{"formula": "alpha-Al2O3", "case": "(Cl(O) + Si(Al)) complex, q = -1, S = 1/2, approximately C1 symmetry", "xc": "DD-PBE0 on HSE06 geometries", "total net spin on aluminum atoms [electrons]": 0.07, "total net spin on chlorine atoms [electrons]": 0.07, "total net spin on oxygen atoms [electrons]": 0.30, "total net spin on silicon atoms [electrons]": 0.55}
{"formula": "wurtzite AlN", "case": "(Y(Al) + Y(Al)) complex, q = -1, S = 1/2, approximate Cs symmetry", "xc": "r2SCAN on HSE06 geometries", "total net spin on aluminum atoms [electrons]": 0.24, "total net spin on nitrogen atoms [electrons]": 0.30, "total net spin on yttrium atoms [electrons]": 0.46}